DFT results

compound & case & method & remark & log10[k(250 °C)/s⁻¹] for the adsorbed precursor state reacting \\
\hline
amorphous TiO2 with 4.1 OH per nm², carrying the product of O-H* + Ru(EtCp)2 → O-Ru(EtCp)* + EtCpH & reaction Ru(EtCp)* + H2 → RuH* + EtCpH, 1.46 nm² cell, gas at 10 Pa & transition-state theory on optB88-vdW//r2SCAN+rVV10 & not checked against measurements; a lower path may exist; includes a rearrangement of the surface; one patch of a glass that a learned potential made; the adsorbed molecule has a nearly broken bond; the saddle may be that of another motion; with estimated vibrations & -25.0 \\